First-principles data

crystal, system, method, remark, "d_min(Co–Te), q = +1 [angstrom]", Co dopant offset from the lattice site at q = +1 [angstrom], "d_min(Co–Te), q = 0 [angstrom]", Co dopant offset from the lattice site at q = 0 [angstrom], "d_min(Co–Te), q = -1 [angstrom]", Co dopant offset from the lattice site at q = -1 [angstrom]
hexagonal MoTe2, Co-for-Mo substitution (Co(Mo)), DD-RSH-CAM, this charge state isn't settled, 2.71, 0.13, 2.71, 0.09, 2.69, 0.03